First-principles data

According to r2SCAN, the kotoite-type magnesium orthoborate(011) surface has a specific surface energy of 0.92 J/m².
According to r2SCAN, the cadmium germanium phosphide chalcopyrite(001) surface has a specific surface energy of 0.83 J/m².
At the r2SCAN+rVV10 level, the In$_3$PS$_3$(01$\bar{1}$4) surface (space group P3m1, no. 156) (remark: may be polar) shows a specific surface energy of 0.62 J/m².
According to r2SCAN, the Ca$_3$Al$_2$N$_4$(100) surface (space group P2$_1$2$_1$2$_1$, no. 19) has a specific surface energy of 1.61 J/m².
According to r2SCAN, the GdNi$_2$Al$_3$(11$\bar{2}$0) surface (space group P6/mmm, no. 191) has a specific surface energy of 1.71 J/m².
At the r2SCAN level, the ZrNb$_5$C$_5$(20$\bar{1}$) surface (space group C2/m, no. 12) shows a specific surface energy of 1.93 J/m².
According to r2SCAN, the La$_3$BiO$_6$(21$\bar{3}$4) surface (space group R$\bar{3}$, no. 148) has a specific surface energy of 0.74 J/m².
According to r2SCAN, the (11-20) surface of FeCo6 (space group R-3) has a specific surface energy of 2.68 J/m².
At the r2SCAN level, the (20-21) surface of Cs2SnGe3O9 (space group P63/m) (remark: may be polar) shows a specific surface energy of 1.20 J/m².
At the r2SCAN+rVV10 level, the (111) surface of Ni2TaGa (space group Fm-3m) (no spin) shows a specific surface energy of 2.43 J/m².
According to r2SCAN, the Cu$_2$SnSeS$_2$(100) surface (space group Cmc2$_1$, no. 36) has a specific surface energy of 0.31 J/m².
According to r2SCAN, the MnCo$_2$Al$_4$(11$\bar{2}$0) surface (space group R$\bar{3}$m, no. 166) has a specific surface energy of 1.95 J/m².